Computed values

Formula; Space group; Theory; Energy of mixing from BaAu2SiSe4 and BaAg2SiSe4 in the I222 structure [meV/atom]; Hole mass (harmonic mean over directions) [m_e]
AuAgBaSiSe4; No. 5; HSE06; 3.393; 0.366